{"formula": "AlGa2Fe6", "sg": "C2/m", "case": "neutral Al antisite on the Ga site (Al_Ga), 27-atom supercell, elemental reference states", "xc": "PBEsol", "E_f [eV]": -0.23}